Simulation summary

## NaCuHgSnSe$_4$ (I-4), (110) biaxial strain, ε = +1.2%
SevenNet-0 (machine-learned potential) results
energy relative to the unstrained structure: 1.307 meV atom⁻¹
avg. in-plane stress (+ = tension): 0.622 GPa